Calculated properties

When BaAu2Te2 in I4/mmm is calculated with PET-OMat-S+D3(BJ) (machine-learned potential) (remark: doubtful: the cell is unstable against strain in DFT), the elastic constant C11 is 71.17 GPa, the elastic constant C12 is 43.50 GPa, the elastic constant C13 is 39.24 GPa, the elastic constant C33 is 70.89 GPa and the elastic constant C44 is -30.76 GPa.

When GaNaSi in P6_3/mmc, No. 194 is calculated with hybrid DFT (HSE06), the calculated direct gap Eg,dir is 0.941 eV.

When MgPd2Zn3 in P6/mmm is calculated with PET-OMat-S (machine-learned potential), the ΔEf is -0.4 eV per atom.

We ran hybrid DFT (HSE06) on Br2Cd3ClSb in Pm, No. 6 and found that its crystal density is 3.998 g/cm³, its mean nearest-neighbour distance is 2.652 Å, its unit-cell parameter a is 7.510 Å, its cell parameter along the b axis is 4.713 Å, its interaxial angle β in the conventional cell is 92.88 degrees and its mean interatomic distance between bromine and its 2 nearest neighbouring atoms is 2.813 Å.